Pd3Te2 (Cmcm), Pt substituting for Pd (9-fold site), 16.7% Pt | DFT-PBEsol | density of states within about 0.4 eV of the Fermi energy 0.509 states/eV per atom
monoclinic SnCdO2 (P21/m), (100)-oriented surface, 11.9 Å film | DFT-PBEsol | ionization potential 4.49 eV
monoclinic MoNbTa3S10 (Cm) | rVV10 (remark: doubtful: the average over energy may be far from the value at the Fermi level itself, and can even change the other way) | density of states within about 0.4 eV of the Fermi energy 0.551 states/eV per atom
monoclinic AlCuSTe (Cc), Se-for-Te substitution (Se_Te), 1 in 10 | hybrid DFT (HSE06) (remark: doubtful: it includes the strain energy of another functional's geometry) | energy of substitution -0.64 eV
tetragonal AlZn2Cu (I4/mmm), (100)-oriented surface, 3.8 Å film | v2-sregTM | density of states within about 0.2 eV of the Fermi energy 0.506 states/eV per atom
cubic AgPdYMg (F-43m), (110)-oriented surface, 12.0 Å film | r2SCAN+D3(BJ) | vacuum work function 3.36 eV
hexagonal Mo2P3 (P-6m2), neutral P vacancy (V_P) (4-fold site), 35-atom cell, P-rich | SevenNet-0 (machine-learned potential) | defect formation energy 1.37 eV
cubic perovskite NbBaO3 | PBEsol+SOC | density of states within about 0.4 eV of the Fermi energy 0.249 states/eV per atom
trigonal NiPdCo2 (P3m1) | DFT (LDA) | DOS spin polarization near EF -56.93 % | maximum site-projected spin moment 1.776 μB
orthorhombic Fe4OF7 (Imm2), Ru-for-Fe substitution (Ru_Fe) (site 1 of 3), 1 in 12 | DFT-PBEsol | energy of substitution 2.71 eV
tetragonal TaYbBa2O6 (I4/mmm), neutral Ba vacancy (V_Ba), 30-atom cell | SOGGA (remark: 4f levels left out; 4f moments left out) | total spin magnetic moment of the cell 1.99 μB | maximum site-projected spin moment 0.138 μB
tetragonal Al8CuPtIr2 (P422), neutral Pt-on-Ir antisite defect (Pt_Ir) (next to 8 Al and 2 Cu), 24-atom cell | DFT (r2SCAN) | mean outward relaxation of the nearest neighbours around the defect 0.024 angstrom | largest host-atom relaxation distance 0.033 angstrom
rhombohedral InLi2NaF6 (R3), Zn-for-Li substitution (Zn_Li) (site 1 of 2), 1 in 8 | PBEsol+D3(BJ) (remark: doubtful: it includes the strain energy of another functional's geometry) | energy of substitution 3.53 eV
rhombohedral W2Zr2C3 (R-3m), (11-20)-oriented surface, 6.3 Å film | DFT (r2SCAN) | surface energy per unit area 3.16 J/m^2
orthorhombic Ag4Sr2TeS3 (Amm2) | BEEF-vdW | directional harmonic mean hole mass ⟨1/mh*⟩⁻¹ 0.804 m₀
monoclinic ZrHfSi4C6 (Cm) | MACE-MPA-0 (machine-learned potential) | Voigt–Reuss–Hill shear modulus 55.82 GPa | Hill Young's modulus EH 150.6 GPa | highest Γ-point phonon frequency of the simulation cell 668.2 cm^-1 | polycrystalline Poisson's ratio ν (Hill average) 0.349 | aggregate compressional wave velocity VP 6.784 km s⁻¹ | transverse sound velocity vt of the polycrystalline aggregate 3.264 km s⁻¹